First-principles data

At the PBEsol on HSE06 bands + SOC level, Cd₂SSe [No. 160] (+1.5% biaxial strain in the (0001) plane) shows an orientation-averaged electron mobility at 300 K of 525.2 cm²/(V s), an electron mobility (strain-plane average, 300 K) of 535.0 cm²/(V s), an electron mobility perpendicular to the strained plane at 300 K of 505.7 cm²/(V s), an orientation-averaged mobility of holes at 300 K of 40.33 cm²/(V s), a ⟨μh⟩ in the strained plane (300 K) of 50.76 cm²/(V s) and a mobility of holes along the normal to the strained plane at T = 300 K of 19.47 cm²/(V s).
At the HSE06 hybrid DFT level, Mg₂Zn₃S₃Te₂ [No. 160] shows a calculated band-gap energy of 1.2 eV.
According to PET-OMAD-S (machine-learned potential), V₂Ru₃Zn [No. 123] (-2.4% uniaxial strain along [001], other dimensions held) (remark: without LO-TO splitting) has a highest optical phonon frequency at Γ of 328 cm-1.
At the r2SCAN meta-GGA level, Mo₂IrSi₃ [No. 123] shows a ρ0 × λ (∥ c) of 9.780 10⁻¹⁶ Ω m².
According to r2SCAN meta-GGA, CeY₃Ag₂ [No. 123] (remark: doubtful: the average over energy may be far from the value at the Fermi level itself, and can even change the other way) has a DOS within ~0.4 eV of EF of 1.415 states/eV per atom.
According to DFT (PBEsol), Ca4MgTe5 [Immm] (remark: without LO-TO splitting) has a highest optical phonon frequency at Γ of 214 cm-1.
At the TASK level, CaB₂HfO₆ [No. 167] (-3.6% biaxial strain in the (0001) plane) shows a calculated min. direct gap of 6.555 eV.
According to r2SCAN+D3(BJ), W₃MoS₃Se₅ [No. 156] (+2% biaxial strain in the (0001) plane) (remark: without LO-TO splitting) has a highest optical phonon frequency at Γ of 413 cm-1.
At the r2SCAN meta-GGA level, Ba₃Ti₂O₇ [No. 42] (at 2.5 GPa) shows a wavenumber of the lowest-lying optical phonon at the Brillouin zone centre (negative if imaginary) of 79.63 cm-1, an average electronic part of the relative permittivity of 5.006 and a mean long-wavelength refractive index of 2.237.
According to BEEF-vdW, Hf2ZrTiSe8 [C2/m] (remark: doubtful: the gap is so narrow that the bands may be crossed or inverted) has a calculated band-gap energy of 0.1 eV.
At the PET-OMat-S (machine-learned potential) level, LaMgPtGe₂ [No. 119] shows a wavenumber of the lowest-lying optical phonon at the Brillouin zone centre (negative if imaginary) of 64.15 cm-1.
At the GFN1-xTB (tight binding) level, Ga₄AlAs₅ [No. 44] shows a wavenumber of the lowest-lying optical phonon at the Brillouin zone centre (negative if imaginary) of 51.38 cm-1.
According to DFT-LDA, CdAl₄P₄S [No. 160] has an electron effective mass m* of 0.34 m₀.
According to DFT (PBEsol), SiGeSb [No. 164] (remark: doubtful: it relaxed to a cell whose proportions differ from the given one's by over 8%) has a calculated band-gap energy of 0.0 eV.
According to vdW-DF-cx, LuBrI2 [P21/m] has a calculated band-gap energy of 2.4 eV.
At the DFT-LDA level, Cd₄Se₂STe [No. 6] shows a wavenumber of the lowest-lying optical phonon at the Brillouin zone centre (negative if imaginary) of 23.26 cm-1.
According to DFT (PBEsol), BeHgZn₂S₄ [No. 160] (-1.5% uniaxial strain along [1-100]) (remark: doubtful) has a static k value of 11.
According to r2SCAN meta-GGA, In3Al2N2P3 [R3m] (+2.4% uniaxial strain along [1-100]) has a volume per atom of 19 Å³ per atom.
At the DFT (PBEsol) level, Cs2Cd2BrCl5 [Cm] shows a bulk modulus B0 of 26 GPa.
According to r2SCAN meta-GGA, Pb₃GeS₄ [No. 166] has an enthalpy of formation of -0.5 eV atom⁻¹.
According to HSE06 hybrid DFT, AgZnGaAl₂ [No. 107] has a DOS within ~0.2 eV of EF of 0.215 states/eV per atom.
According to WC, LiGeNO [No. 59] has a calculated band-gap energy of 2.0 eV.
At the PBEsol+DMFT level, Mo3WN4 [P-6m2] shows a max. long-lived d moment (PM state) of 0.097 μ_B, an instantaneous d-shell moment (maximum over sites) of 1.701 μ_B and a m*/m_band of 1.088.
According to r2SCAN+rVV10, TaNbO2Br4I2 [Cm] has a volume per atom of 28 Å³ per atom.
According to r2SCAN meta-GGA, CaRuRhP₂ [No. 119] has a phonon contribution to the basal-plane electrical resistivity at 300 K of 35.74 μΩ-cm, a phonon-limited electrical resistivity ρc at 300 K of 23.34 μΩ-cm, an electron-phonon mass enhancement parameter λ of 0.430 and an electronic MFP λe (T = 300 K) of 6.741 nm.
At the GW (G0W0@HSE06) level, Li3SbSe3S [Cm] shows a calculated band-gap energy of 3.5 eV.
At the HSE06 hybrid DFT level, Ag₂HgGeS₂Se₂ [No. 42] shows an enthalpy of formation of -0.3 eV atom⁻¹.
At the r2SCAN meta-GGA level, BaGa2Se2Te2 [Cccm] (remark: without LO-TO splitting) shows a highest optical phonon frequency at Γ of 263 cm-1.
According to DFT (PBEsol), RbRhTe₂ [No. 166] has an enthalpy of formation of -0.6 eV atom⁻¹.
According to r2SCAN+D3(BJ)-ATM, Mg4SSe3 [I-42m] has an average electronic part of the relative permittivity of 4.131, a mean long-wavelength refractive index of 2.032 and an optical birefringence (extraordinary minus ordinary) of 0.001.
At the DFT (PBEsol) level, CdAlAsS [No. 160] (remark: without LO-TO splitting) shows a highest optical phonon frequency at Γ of 407 cm-1.
At the r2SCAN+SOC level, TiInSeS [R3m] (on the lattice of ZrInSeS) shows a DOS within ~0.2 eV of EF of 0.787 states/eV per atom and an average vF of 2.849 10⁵ m/s.